At the r2SCAN meta-GGA level, a Re dopant on a Fe site (6-fold site) in magnetite (ferrosoferric oxide) (8.33% Re) (remark: doubtful) shows a unit-cell edge length a of 8.477 Å, a ⟨d_NN⟩ (dopant site, 6-fold coordination) of 2.000 Å and a volumetric strain based on volume per atom of 0.929 %.